Within r2SCAN+U, RbMnF4 (P21/c) is found to have an electron density of states mass of 9.6 m_e, an effective density of conduction states at 300 K of 7.4e+20 per cm³, a distance to the next conduction band of its spin of 0.00 eV, a distance to the conduction bottom of the other spin of 1.78 eV, a hole mass of 4.4 m_e and a hole density of states mass of 4.1 m_e.
rubidium sodium strontium chloride (Rb$_2$NaSrCl$_5$) (Cmc2$_1$) was studied in r2SCAN+rVV10, where its electron density of states mass equals 0.44 m_e, its effective density of conduction states at 300 K equals 7.3e+18 per cm³, its distance to the next conduction band equals 0.25 eV, its hole mass equals 17 m_e, its hole density of states mass equals 12 m_e and its effective density of valence states at 300 K equals 9.8e+20 per cm³.
Within r²SCAN, Ag3AuS2 (I4132) is found to have an electron density of states mass of 0.24 m_e, an effective density of conduction states at 300 K of 3e+18 per cm³, a distance to the next conduction band of 0.55 eV, a hole mass of 0.83 m_e, a hole density of states mass of 1.2 m_e and an effective density of valence states at 300 K of 3.5e+19 per cm³.
Fe2F5·2H2O (C2/c) was studied in r2SCAN+U, where its electron density of states mass equals 31 m_e, its effective density of conduction states at 300 K equals 4.3e+21 per cm³, its distance to the next conduction band of its spin equals 0.02 eV, its hole mass equals 42 m_e, its hole density of states mass equals 22 m_e and its effective density of valence states at 300 K equals 2.7e+21 per cm³.
Within r²SCAN, CuMnGaSe3 (Cm) is found to have an electron density of states mass of 0.20 m_e, an effective density of conduction states at 300 K of 2.2e+18 per cm³, a distance to the next conduction band of its spin of 0.71 eV, a hole mass of 0.91 m_e, a hole density of states mass of 3.0 m_e and an effective density of valence states at 300 K of 1.3e+20 per cm³.
C$_{17}$H$_{17}$BrN$_2$ (P$\bar{1}$) was studied in r2SCAN+rVV10, where its electron density of states mass equals 5.4 m_e, its effective density of conduction states at 300 K equals 3.2e+20 per cm³, its distance to the next conduction band equals 0.00 eV, its hole mass equals 15 m_e, its hole density of states mass equals 8.2 m_e and its effective density of valence states at 300 K equals 5.9e+20 per cm³.
Within r2SCAN+rVV10, rubidium potassium cadmium chloride (RbKCdCl$_4$) (I4mm) is found to have an electron density of states mass of 0.53 m_e, an effective density of conduction states at 300 K of 9.7e+18 per cm³, a distance to the next conduction band of 1.90 eV, a hole mass of 1.9 m_e, a hole density of states mass of 4.7 m_e and an effective density of valence states at 300 K of 2.5e+20 per cm³.
Within r2SCAN+rVV10, UHBr$_6$ (P$\bar{1}$) is found to have an electron density of states mass of 16 m_e, an effective density of conduction states at 300 K of 1.6e+21 per cm³, a distance to the next conduction band of its spin of 0.07 eV, a hole density of states mass of 27 m_e, an effective density of valence states at 300 K of 3.5e+21 per cm³ and a distance to the next valence band of its spin of 0.29 eV.
CdGa$_2$Te$_2$Se$_2$ (C2) was studied in r2SCAN+rVV10, where its electron density of states mass equals 0.25 m_e, its effective density of conduction states at 300 K equals 3.2e+18 per cm³, its distance to the next conduction band equals 0.71 eV, its hole mass equals 0.40 m_e, its hole density of states mass equals 0.64 m_e and its effective density of valence states at 300 K equals 1.3e+19 per cm³.
Li2Mn(AsO4)(CO3) (P21/m) was studied in r2SCAN+U, where its electron density of states mass equals 5.2 m_e, its effective density of conduction states at 300 K equals 3e+20 per cm³, its distance to the next conduction band of its spin equals 0.00 eV, its hole mass equals 9.5 m_e, its hole density of states mass equals 14 m_e and its effective density of valence states at 300 K equals 1.3e+21 per cm³.
Within r2SCAN+rVV10, C$_{16}$H$_{24}$AgKN$_4$O$_{12}$ (I4/m) is found to have an electron density of states mass of 23 m_e, an effective density of conduction states at 300 K of 2.7e+21 per cm³, a distance to the next conduction band of 2.24 eV, a hole mass of 10 m_e, a hole density of states mass of 7.0 m_e and an effective density of valence states at 300 K of 4.6e+20 per cm³.
Ru$_2$SbAs$_3$ (Pm) was studied in r²SCAN, where its electron density of states mass equals 1.5 m_e, its effective density of conduction states at 300 K equals 4.8e+19 per cm³, its distance to the next conduction band equals 0.41 eV, its hole mass equals 0.43 m_e, its hole density of states mass equals 0.89 m_e and its effective density of valence states at 300 K equals 2.1e+19 per cm³.